DFT results

Formula & System & Method & Slab HOMO energy vs. vacuum before reaction [eV] & Slab LUMO energy relative to vacuum before the reaction step [eV] & μ$_z$(TS) − μ$_z$(initial surface) per cell with z pointing out of the surface [e Å] \\
\hline
SiO$_2$(101) (α-cristobalite, 4.9 single silanols/nm²) & reaction O-Sn(NMe2)3* + H2O2 → O-Sn(NMe2)2(OOH)* + HNMe2 (co-reactant's ligand exchange; following O-H* + Sn(NMe2)4 → O-Sn(NMe2)3* + HNMe2; the grafted Sn is bonded to one O of the surface), 1.63 nm² cell & r2SCAN+rVV10 & -5.10 & -1.63 & 0.31 \\